Simulation summary

Ga4Ni3Pt in R3 was studied in r2SCAN meta-GGA, where its heat of formation equals -0.46 eV/atom. AgCsF6Fe in C2/c was studied in r2SCAN+U, where its heat of formation equals -2.34 eV/atom. HoKS2 in I4/mcm was studied in r2SCAN+rVV10, where its heat of formation equals -1.91 eV/atom. Within HSE06 hybrid DFT, BaNiO3Rb in P21/m is found to have a heat of formation of -1.69 eV/atom. Within HSEsol, Ba3Bi2O12Si3 in P21/m is found to have a heat of formation of -2.65 eV/atom. CdS3SeY2 in R-3m was studied in r2SCAN+D4, where its heat of formation equals -1.92 eV/atom. AlMo3O6 in R-3 was studied in r2SCAN+U, where its heat of formation equals -2.27 eV/atom. Within r2SCAN+rVV10, I6LaLi3 in C2 is found to have a heat of formation of -1.49 eV/atom. Within r2SCAN meta-GGA, KLaS4 in I-42d is found to have a heat of formation of -1.43 eV/atom. CaO6RuSr2 in P21/c was studied in DFT (PBE), where its heat of formation equals -2.18 eV/atom. Within r2SCAN meta-GGA, AgO2Rb in Cmcm is found to have a heat of formation of -0.76 eV/atom. Within DFT (PBE), Li3Tl in Fm-3m is found to have a heat of formation of -0.23 eV/atom. Ir3Ni4Re in P-4m2 was studied in DFT (PBE), where its heat of formation equals -0.08 eV/atom. Within r2SCAN+D4, Li5BiS4 in R-3m is found to have a heat of formation of -1.22 eV/atom. Within r2SCAN+rVV10, LaPS in Pnma is found to have a heat of formation of -1.93 eV/atom. Within r2SCAN+rVV10, O12Os2Sr3Tc2 in P-4m2 is found to have a heat of formation of -2.09 eV/atom.